Simulation summary

Crystal; Space group; Theory; Result
Sc5Ru3; P4/mmm; r2SCAN; "average QTAIM charge of Sc 1.34 e; average QTAIM charge of Ru -2.24 e"
AgGa5Al4; C2/m; r2SCAN; "average QTAIM charge of Ag -1.01 e; average QTAIM charge of Ga -0.42 e; average QTAIM charge of Al 0.78 e"
SrZn3In9; C2/m; r2SCAN; "average QTAIM charge of Sr 1.39 e; average QTAIM charge of Zn -0.14 e; average QTAIM charge of In -0.11 e"
Ti2FeRh; P4/mmm; r2SCAN; "average QTAIM charge of Ti 1.35 e; average QTAIM charge of Fe -0.95 e; average QTAIM charge of Rh -1.74 e"
TiNiCuGa; F-43m; r2SCAN; "average QTAIM charge of Ti 1.38 e; average QTAIM charge of Ni -0.80 e; average QTAIM charge of Cu -0.49 e; average QTAIM charge of Ga -0.08 e"
ZrNiGe; Pnma; r2SCAN; "average QTAIM charge of Zr 1.55 e; average QTAIM charge of Ni -0.50 e; average QTAIM charge of Ge -1.05 e"
C4H16N2O8S2Zn; C2/m; r2SCAN+rVV10; "average QTAIM charge of N -1.12 e; average QTAIM charge of H 0.18 e; average QTAIM charge of Zn 1.42 e; average QTAIM charge of C 0.28 e; average QTAIM charge of O -1.41 e; average QTAIM charge of S 4.05 e"
rhombohedral CrBr3; -; r2SCAN+U+rVV10; "average QTAIM charge of Cr 1.48 e; average QTAIM charge of Br -0.49 e"
BaPd2GaSb; P4/nmm; r2SCAN; "average QTAIM charge of Ba 1.27 e; average QTAIM charge of Pd -0.69 e; average QTAIM charge of Ga 0.26 e; average QTAIM charge of Sb -0.15 e"
V2CrPd8; C2/m; r2SCAN; "average QTAIM charge of V 1.22 e; average QTAIM charge of Cr 0.98 e; average QTAIM charge of Pd -0.43 e"
Nb3Mo7; C2/m; r2SCAN; "average QTAIM charge of Nb 0.64 e; average QTAIM charge of Mo -0.27 e"
Rh3AgIn4; R-3m; r2SCAN; "average QTAIM charge of Rh -0.74 e; average QTAIM charge of Ag -0.21 e; average QTAIM charge of In 0.61 e"
FrCuHfSe3; P21/m; r2SCAN+rVV10; "average QTAIM charge of Fr 0.81 e; average QTAIM charge of Cu 0.34 e; average QTAIM charge of Hf 2.08 e; average QTAIM charge of Se -1.08 e"
C12H18N4O2; C2/c; r2SCAN+rVV10; "average QTAIM charge of C 0.46 e; average QTAIM charge of H 0.11 e; average QTAIM charge of O -1.21 e; average QTAIM charge of N -1.29 e"
TlSc3N2; P63/mmc; r2SCAN; "average QTAIM charge of Tl -1.13 e; average QTAIM charge of Sc 1.69 e; average QTAIM charge of N -1.97 e"
Mn3FeAs4; P2/m; r2SCAN; "average QTAIM charge of Mn 0.86 e; average QTAIM charge of Fe 0.58 e; average QTAIM charge of As -0.79 e"
NaAlMo2O8; P-3m1; r2SCAN; "average QTAIM charge of Na 0.91 e; average QTAIM charge of Al 2.62 e; average QTAIM charge of Mo 2.77 e; average QTAIM charge of O -1.13 e"
SrMg11Rh; C2/m; r2SCAN; "average QTAIM charge of Sr 1.27 e; average QTAIM charge of Rh -6.51 e"
Ba3Sc2HfO9; P-3m1; r2SCAN; "average QTAIM charge of Ba 1.58 e; average QTAIM charge of Sc 2.09 e; average QTAIM charge of Hf 2.66 e; average QTAIM charge of O -1.29 e"
LiCe3Pa3S8; R-3m; r2SCAN; "average QTAIM charge of Li 0.91 e; average QTAIM charge of Ce 1.60 e; average QTAIM charge of Pa 1.92 e; average QTAIM charge of S -1.43 e"
Sr8P5H; I-4; r2SCAN+rVV10; "average QTAIM charge of Sr 1.38 e; average QTAIM charge of P -2.05 e; average QTAIM charge of H -0.82 e"
Mg2In; P-1; r2SCAN; "average QTAIM charge of Mg 1.23 e; average QTAIM charge of In -2.46 e"
Al2VBr8; C2/c; r2SCAN+U+rVV10; "average QTAIM charge of Al 2.36 e; average QTAIM charge of V 1.35 e; average QTAIM charge of Br -0.76 e"
MgFeO3; Pnma; r2SCAN+U; "average QTAIM charge of Mg 1.77 e; average QTAIM charge of Fe 1.98 e; average QTAIM charge of O -1.25 e"
Ta6Fe5Rh; Immm; r2SCAN; "average QTAIM charge of Ta 0.88 e; average QTAIM charge of Fe -0.75 e; average QTAIM charge of Rh -1.54 e"
ordered LaGe0.75Si0.25; Pmm2; r2SCAN; "average QTAIM charge of La 1.23 e; average QTAIM charge of Ge -1.25 e; average QTAIM charge of Si -1.20 e"
FeRhSb4; P-1; r2SCAN; "average QTAIM charge of Fe 0.10 e; average QTAIM charge of Rh -0.56 e; average QTAIM charge of Sb 0.12 e"
Ni2AuIn; Fm-3m; r2SCAN; "average QTAIM charge of Ni 0.02 e; average QTAIM charge of Au -0.66 e; average QTAIM charge of In 0.62 e"
Ca2Mn2C2N; C2/m; r2SCAN; "average QTAIM charge of Ca 1.41 e; average QTAIM charge of Mn 0.96 e; average QTAIM charge of C -1.55 e; average QTAIM charge of N -1.61 e"
TiNbMo4; Cmmm; r2SCAN; "average QTAIM charge of Ti 1.19 e; average QTAIM charge of Nb 0.48 e; average QTAIM charge of Mo -0.42 e"
Y6Rh5In; Immm; r2SCAN; "average QTAIM charge of Y 1.60 e; average QTAIM charge of Rh -1.72 e; average QTAIM charge of In -0.97 e"
Fe2Pd6Pt; P21/c; r2SCAN; "average QTAIM charge of Fe 0.88 e; average QTAIM charge of Pd -0.21 e; average QTAIM charge of Pt -0.48 e"